Calculated properties

Formula & Symmetry & Method & L* (CIELAB colour) & a* coordinate in CIELAB color space & CIE b* & C* \\
\hline
Ni$_{6}$ZrSi$_{4}$ & P$\bar{6}$m2 & DFT-r2SCAN & 74 & 2 & 1 & 2 \\
Zn$_{7}$Au$_{3}$Rh & Cmcm & DFT-r2SCAN & 85 & 1 & 3 & 3 \\